Calculated properties

orthorhombic Cd3 S3 Se2 Zn2 [Imm2], (100) surface plane, slab thickness = 4.0 Å; HISS; ionisation energy 6.54 eV
orthorhombic Pb1 Te2 [Pnnm], (001) surface plane, slab thickness = 9.5 Å; HSE06; ionisation energy 4.72 eV
triclinic In2 S2 Se1 Si1 [P-1], two-dimensional (2D) nanosheet, 2-layer-thick film; rVV10; ionisation energy 4.88 eV
orthorhombic Au2 P1 Rb1 Se4 [I222], (010) surface plane, slab thickness = 8.0 Å; r²SCAN; ionisation energy 5.52 eV
orthorhombic rubidium tin trichloride (RbSnCl3) [Amm2], (010) surface plane, slab thickness = 11.4 Å; MS0 (remark: doubtful: the cells may differ in a second way, such as a distortion that only some of them made, so their differences needn't come from the stated change); ionisation energy 5.57 eV
In2AlN3 [P-3m1], (11-20) surface, 6.3 Å film; HISS; ionisation energy 5.22 eV
monoclinic Be1 Cu1 Ga1 Se3 [Cm], (010) surface plane, slab thickness = 5.7 Å; r²SCAN; ionisation energy 5.39 eV
tetragonal Al1 In4 P3 Sb2 [I-4m2], (100) surface plane, slab thickness = 8.6 Å; r²SCAN; ionisation energy 4.92 eV
tetragonal Ca4 O5 Zn1 [I4], (110) surface plane, slab thickness = 10.4 Å; r2SCAN+rVV10; ionisation energy 3.68 eV
CsOsNO3 [Pnma], (010) surface, 10.9 Å film; MGGAC; ionisation energy 7.38 eV
orthorhombic Cd1 S3 Sn2 [Imm2], two-dimensional (2D) nanosheet, layer number N = 1; HSE06; ionisation energy 4.84 eV
orthorhombic Ba1 Hf1 Se3 [Cmcm], (110) surface plane, slab thickness = 10.0 Å; HLE16; ionisation energy 6.29 eV
monoclinic barium titanate (BaTiO3) [C2/c], (001) surface plane, slab thickness = 11.9 Å; PBEsol; ionisation energy 5.62 eV
Cd3ZnS3Te [R3m], (11-20) surface, 8.3 Å film; HSE06; ionisation energy 6.72 eV
tetragonal zinc oxide (ZnO) [I4cm], (110) surface plane, slab thickness = 4.5 Å; LDA; ionisation energy 5.97 eV [measured: ZnO (P63mc): ionisation energy = 7.47 eV]
thortveitite-type calcium pyroarsenate [C2/m], (110) surface plane, slab thickness = 16.6 Å; PBEsol+D3(BJ) (remark: doubtful: the cells may differ in a second way, such as a distortion that only some of them made, so their differences needn't come from the stated change); ionisation energy 6.48 eV
rhombohedral Lu1 Na1 Se2 [R-3m], (11-20) surface plane, slab thickness = 6.0 Å; r²SCAN; ionisation energy 4.70 eV
CdI2-type SiS2 [P-3m1], sheet, 1 layer; rVV10; ionisation energy 6.62 eV
monoclinic zirconia (ZrO2) [C2/m], (010) surface plane, slab thickness = 16.3 Å; r2SCAN+D3(BJ)-ATM; ionisation energy 6.67 eV
trigonal Cu2 Se2 Sr1 [P-3m1], (11-20) surface plane, slab thickness = 8.2 Å; r2SCAN+D3(BJ); ionisation energy 3.74 eV
trigonal Al1 As2 In3 Sb2 [P3m1], (11-20) surface plane, slab thickness = 10.9 Å; HSE06; ionisation energy 5.07 eV
CaInO2Cl [C2/m], (100) surface, 21.6 Å film; HSE06; ionisation energy 7.23 eV
rhombohedral Fe3 Sb2 Ti2 [R3m], (11-20) surface plane, slab thickness = 6.3 Å; r²SCAN; ionisation energy 4.21 eV
triclinic LiCN4H2O [P-1], two-dimensional (2D) nanosheet, layer number N = 1; PBEsol+D3; ionisation energy 5.61 eV
rhombohedral H2 Hf1 Se1 [R-3m], two-dimensional (2D) nanosheet, 3-layer-thick film; TASK; ionisation energy 5.87 eV
monoclinic As4 Ba3 Si2 [C2/c], (001) surface plane, slab thickness = 12.9 Å; HISS+SOC; ionisation energy 4.23 eV
monoclinic Au1 Ba1 Sc1 Se3 [P21/m], (010) surface plane, slab thickness = 6.1 Å; r²SCAN; ionisation energy 4.63 eV
hexagonal Ac1 At3 [P63/m], (0001) surface plane, slab thickness = 4.9 Å; SCAN+rVV10; ionisation energy 6.67 eV
orthorhombic S1 Sn2 Te1 [Pmc21], (010) surface plane, slab thickness = 13.8 Å; vdW-DF3-opt1; ionisation energy 4.91 eV
trigonal Fe1 I1 O6 Sr1 [P312], (11-20) surface plane, slab thickness = 10.4 Å; PBEsol (remark: not the ground state); ionisation energy 5.95 eV
rhombohedral Al2 As5 B2 Ga1 [R3m], (11-20) surface plane, slab thickness = 7.5 Å; r²SCAN; ionisation energy 5.37 eV
ThOHCl [R-3m], sheet, 1 layer; HISS; ionisation energy 9.33 eV